* orthorhombic Zr3Pt3Al2Ga (space group Amm2, no. 38): PBEsol (remark: doubtful: the cell and its end members may not have kept one structure) excess enthalpy over a mechanical mixture of P-62m ZrPtGa and P-62m ZrPtAl -0.482 meV per atom